Task: estimate the HSE06 result for monoclinic Cu2S2SiTe2Zn [C2].
Answer: ΔH_f -0.47 eV per atom

Q: What does PBEsol give for orthorhombic AsMg2Ni4P3 [Amm2]?
A: The ΔH_f is -0.55 eV per atom.

Task: estimate the HSE06 result for orthorhombic In3NP2 [Imm2] (remark: doubtful: it includes the strain energy of another functional's geometry).
Answer: ΔH_f -0.10 eV per atom

Task: estimate the MACE-MPA-0 (machine-learned potential) result for Cd2ScPd2 [C2/m] (remark: doubtful).
Answer: ΔH_f -0.55 eV per atom

Task: estimate the r2SCAN result for tetragonal Cs2I2ORb2 [I4/mmm].
Answer: ΔH_f -1.59 eV per atom

Task: estimate the optB88-vdW result for tetragonal La2OY2 [P4/mmm].
Answer: ΔH_f -1.28 eV per atom

Task: estimate the BEEF-vdW result for rhombohedral AsB2In5Sb6 [R3m] (remark: doubtful: it includes the strain energy of another functional's geometry).
Answer: ΔH_f 0.23 eV per atom

Q: What does LDA give for Mg5ZnTeS2Se3 [P1]?
A: The ΔH_f is -1.10 eV per atom.

Task: estimate the PBEsol result for cubic IrNbSi [F-43m].
Answer: ΔH_f -0.74 eV per atom

Q: What does r2SCAN give for cubic palladium diselenide [Pa-3]?
A: The ΔH_f is -0.29 eV per atom.

Task: estimate the r2SCAN result for Ti4WRu3 [I4/mmm].
Answer: ΔH_f -0.58 eV per atom

Task: estimate the BEEF-vdW result for cubic AuHf3 [Pm-3n].
Answer: ΔH_f -0.21 eV per atom

Q: What does PBEsol give for tetragonal sodium tetrachloroindate [I-4]?
A: The ΔH_f is -1.33 eV per atom.

Task: estimate the HSE06 result for rhombohedral BaLaNO [R3m].
Answer: ΔH_f -1.92 eV per atom

Task: estimate the PBEsol result for rhombohedral ClF6Rb [R-3m].
Answer: ΔH_f -1.29 eV per atom

Q: What does vdW-DF-C09 give for rhombohedral Mg5S2Se2Te [R3m]?
A: The ΔH_f is -1.28 eV per atom.